Formula	Space group	Case	Method	Result
LaCu2Ge2	I4/mmm	Zn substituting for Ge, 1 in 10	PBE	substitution energy 0.7 eV
tetragonal InGaN2	P-4m2	neutral In vacancy, 32-atom cell	PBE	mean outward shift of the defect site's first shell of neighbours 0.137 Å; largest shift of a host atom 0.153 Å